Calculated properties

crystal; symmetry; functional; result
orthorhombic NiSnO3; Pmn21, no. 31; r2SCAN+U+rVV10; net spin moment 0.00 μ_B/atom
TiRhBi3; Cmmm; r2SCAN+rVV10; formation energy -0.22 eV per atom